* TaCoSi [F-43m]: TASK median energy of the optical transitions 3.739 eV